hexagonal Tb3CuSnS7 (P63, No. 173), antisite terbium on the tin sublattice, under the most favorable growth conditions for the defect; r²SCAN with HSE06 band edges (remark: further charges may be stable); formation energy with Fermi level at valence band top (charge 0): 2.29 eV; formation energy with Fermi level at valence band top (charge -1): 2.69 eV
cubic Ag3AuSeS (I213, No. 199), vacant silver site, Wyckoff site 12b, x = 0.86, y = 0, z = 0.25, growth conditions minimizing the defect formation energy; r²SCAN with HSE06 band edges; formation energy with Fermi level at valence band top (charge 0): 0.67 eV; formation energy with Fermi level at valence band top (charge -1): 0.70 eV
rhombohedral K2Zr(BO3)2 (R-3m, No. 166), native zirconium interstitial, under the most favorable growth conditions for the defect; r²SCAN with HSE06 band edges (remark: further charges may be stable); formation energy with Fermi level at valence band top (charge +4): -4.17 eV; formation energy with Fermi level at valence band top (charge +3): -2.51 eV; formation energy with Fermi level at valence band top (charge +2): 0.07 eV; formation energy with Fermi level at valence band top (charge +1): 3.51 eV; formation energy with Fermi level at valence band top (charge 0): 8.29 eV
cristobalite-type germanium oxide (P41212, No. 92), germanium-site gallium, under the most favorable growth conditions for the defect; r²SCAN with HSE06 band edges; formation energy with Fermi level at valence band top (charge 0): 2.09 eV; formation energy with Fermi level at valence band top (charge -1): 4.48 eV